Formula	Symmetry	Case	Method	Remark	Result
ZnO	-	defect pair of a Zn vacancy and Zn-site Ag, charge -2, spin 1/2, about Cs symmetry, nucleus: O with 3 Zn at 1.89 Å, 3.33 Å from the atom with the most spin, mean of 2 alike	PBEsol on HSE06 geometries	-	isotropic ¹⁷O hyperfine coupling a -7.15 MHz; axial ¹⁷O hyperfine coupling b (A∥ = a + 2b) -1.59 MHz; quadrupole coupling eQVzz/h of ¹⁷O 4.06 MHz; net spin on the atom (in its Voronoi cell) 0.011 electrons
hydrogen-passivated (2×1) reconstruction of the germanium (001) surface, outside the reaction site	-	reaction GeCl4(g) → GeCl3* + Cl* (dissociative adsorption; GeCl3 goes to the Ge atom and Cl to the Sn atom) at the two atoms of one dimer (bare Ge and bare Sn), A = 2.56 nm² per surface cell	HSE06-D3(BJ)//r²SCAN+rVV10	not checked against measurements	adsorption energy before reaction (negative if bound) -0.65 eV; reaction energy (from the separated reactants to the product, at the best site found) -2.60 eV
the reaction ZrCpCl3* + AlI3* → ZrCpCl2* + AlClI3* on Al-terminated D023-ZrAl3(110)	-	-	optB88-vdW//rev-vdW-DF2	this method puts whole depositions too far uphill	reaction energy (each species adsorbed separately) 0.50 eV
Mo3Si	Pm-3n	Au on Si's site	optB86b-vdW on r²SCAN geometries	not checked against measurements	solution energy (against bulk Au and bulk Si) 1.81 eV